Simulation summary

- monoclinic Ga₂O₃, P-for-O substitution, on the O site with 3 Ga neighbours at a mean 1.91 Å, net spin 1 μB at charge 0 and 0 μB at charge -1: DFT (r2SCAN) (remark: one charge is never the lowest (negative U); such barriers missed their lab check, and real ones can be far lower) classical thermal barrier for electron capture from the 1D configuration-coordinate model, starting charge state 0 0.00 eV, Marcus electron-capture barrier, q = 0 0.00 eV